## Ni2Sb2Se5 (P63/mmc)
r2SCAN+rVV10 results
calculated band gap: 0.21 eV

## Si6B7P7H36 (R3)
DD-r2SCANH results
calculated band gap: 9.15 eV